{"compound": "ZnEt2 adsorbed on fluorinated anatase TiO2(001), with 4.7 terminal F per nm²", "system": "molecular adsorption, coverage 0.78 nm⁻²", "method": "r2SCAN+rVV10", "remark": "the real surface's reconstruction is left out", "deformation energy of the surface [eV]": 1.05, "deformation energy of the adsorbate [eV]": 0.69, "interaction energy of the deformed adsorbate and surface [eV]": -2.60, "nonlocal dispersion term of the adsorption energy [eV]": -0.55}